First-principles data

r²SCAN gives trilithium nitride (space group P-3c1) a magnetic moment per atom of 0.0 Bohr magnetons per atom.
GGA-PBE predicts that BaPt4B4 (space group I4/m) has a magnetic moment per atom of 0.0 Bohr magnetons per atom.
r2SCAN+rVV10 gives AlHSe (space group P-1) a magnetic moment per atom of 0.0 Bohr magnetons per atom.
r2SCAN+U gives CdNiO2 (space group R-3m) a magnetic moment per atom of 0.0 Bohr magnetons per atom.
r2SCAN+U gives TlMn2F5 (space group Imm2) a magnetic moment per atom of 0.0 Bohr magnetons per atom.
GGA-PBE predicts that cubic barium lead oxide (space group Pm-3m) has a magnetic moment per atom of 0.0 Bohr magnetons per atom.
GGA-PBEsol gives ordered Mg0.5Hg0.5O (space group P63/mmc) a magnetic moment per atom of 0.0 Bohr magnetons per atom.
GGA-PBE gives AgTlTe2 (space group I-4m2) a magnetic moment per atom of 0.0 Bohr magnetons per atom.